At the DFT (r2SCAN) level, Mg on the Co site at the Σ11 (113)[1-10] symmetric tilt grain boundary in fluorite CoSi2 (on the most open Co site of the GB, 1 solute/0.94 nm²) (remark: not checked against measurements) shows a segregation energy from substitutional solution in the CoSi2 bulk (negative when the solute is bound) of -1.57 eV.